Simulation summary

Formula & Symmetry & Method & Result & experimental value \\
\hline
La₂Cu₄ZnGe₃ & P4̄m2 & r²SCAN & quadrupole coupling size (Zn) 7.04 MHz; highest NQR line (Zn) 2.11 MHz & - \\
zinc sulfide & P3m1 & r²SCAN & gap slope with pressure 58.6 meV/GPa; calculated gap slope with log volume -4.61 eV; calculated least direct gap slope with log volume -4.61 eV; hydrostatic bulk modulus 78.6 GPa & ZnS (cubic ZnS type, F-43m): bulk modulus 76 GPa (mean cation polyhedral modulus, equals crystal's by symmetry); ZnS (phase not stated): pressure slope of the gap 57 meV/GPa (direct gap) \\
C₆H₅FN₂O₂ & P2₁/c & r²SCAN+rVV10 & energy above hull 478 meV/atom; cohesive energy 4.82 eV/atom; density 1.76 g/cm³ & - \\
HfNbMoAl & F4̄3m & HSE & calculated band gap 0.0 eV & - \\
CsThSe₂F & P2₁/m & r²SCAN+rVV10 & hole mass (along c) 2.1 m_e; hole mass (along b) 2.2 m_e; hole mass (normal to the bc plane) 18 m_e & - \\
CsMo₃O₈ & P3̄m1 & r²SCAN+U & mean Bader basin volume (Cs) 35.8 Å³; mean Bader basin volume (Mo) 11.8 Å³; mean Bader basin volume (O) 18.4 Å³ & - \\
Cu₂HgSiSe₃S & Cm & r²SCAN & volume 22 Å³ per atom & - \\
SrAgAlF₆ & P3̄1c & r²SCAN shifted to the HSE06 gap & refractive index at long wavelengths 1.46; electronic permittivity 2.12; refractive index at 589 nm 1.46; birefringence at long wavelengths 0.013; birefringence at 589 nm 0.013; Abbe number 88 & - \\
K₃HgF₆ & P2₁/c & r²SCAN & mean electron effective mass 14.00 electron masses & - \\
Ca₃V₂Si₄O₁₄ & C2/c & HSE & sizes of the largest moments within atomic spheres (V) 1.47 μB & - \\
Sr₃AcSb₂N & Immm & r²SCAN+rVV10 & electrons per atom (filled shells, Sb 5p) 4.5; band centre from the valence band top (filled shells, Sb 5p) -1.67 eV; electrons per atom (filled shells, N 2p) 4.3; band centre from the valence band top (filled shells, N 2p) -1.76 eV & - \\
PaOBr3 & C2/m & r²SCAN+rVV10 & gap slope with pressure -14.5 meV/GPa; calculated gap slope with log volume 0.24 eV; calculated least direct gap slope with log volume 0.11 eV; hydrostatic bulk modulus 16.8 GPa & - \\
NaAcI₄ & C2/m & r²SCAN+rVV10 & electron mass within layers 0.72 m_e; electron density of states mass 2.1 m_e; effective density of conduction states at 300 K 7.5e+19 per cm³; distance to the next conduction band 1.37 eV; hole mass 1.5 m_e; hole mass within layers 3.4 m_e & - \\
TiNiRuGa & F4̄3m & r²SCAN & interband ε2 (3 eV) 23; interband ε2 (5 eV) 11 & - \\
Sc₅NiIn₄ & P4/mmm & r²SCAN & volume 21 Å³ per atom & - \\
Cs₃Rb₂ReO₆ & C2/m & r²SCAN & electron mass (at 4° from the normal to the ab plane) 0.84 m_e; electron mass (at 4° from a) 1.0 m_e; electron mass (along b) 1.1 m_e & - \\